r²SCAN+rVV10 run on amorphous Ta₀.₆₅Al₀.₂Hf₀.₁₅O₂.₂₃ (remark: a learned potential made the glass) finished: density = 7.001 g/cm³, elastic modulus (E) = 96.2 GPa, average cation CN = 5.40, bond length averaged over all bonds = 1.953 angstrom, energy of formation ΔEf = -3.14 eV per atom
r²SCAN with HSE06's shift run on amorphous Si42Ge27Te31 (remark: a learned potential made the glass) finished: RI at 1550 nm = 4.189
r2SCAN run on amorphous La₀.₅Ba₀.₃₈Nb₀.₁₂O₁.₄₃ (remark: a learned potential made the glass) finished: low-frequency dielectric constant = 20.1
r2SCAN run on amorphous Hf₀.₅Sc₀.₅O₁.₇₅ (remark: a learned potential made the glass) finished: low-frequency dielectric constant = 20.0
r²SCAN+rVV10 run on amorphous Sn₀.₃₃In₀.₂₉Ge₀.₂₅Si₀.₁₃O₁.₈₆ (remark: a learned potential made the glass) finished: density = 5.547 g/cm³, elastic modulus (E) = 99.4 GPa, average cation CN = 5.17, bond length averaged over all bonds = 1.992 angstrom, energy of formation ΔEf = -1.90 eV per atom
HSE06 run on amorphous Al₀.₅Si₀.₄₁La₀.₀₉O₁.₇₁ (remark: a learned potential made the glass) finished: theoretical bandgap energy with band tails included = 5.50 eV
a learned potential run on amorphous Al52Si48 oxide finished: density = 2.511 g/cm³, number density of atoms = 74.85 atoms/nm³, average cation coordination = 4.155
a learned potential run on amorphous silicon scandium aluminum oxynitride (Sc/(Si+Sc+Al) = 0.29, Al/(Si+Sc+Al) = 0.14, N/(N+O) = 0.21) finished: density = 2.916 g/cm³, number density of atoms = 79.19 atoms/nm³, average cation coordination = 4.515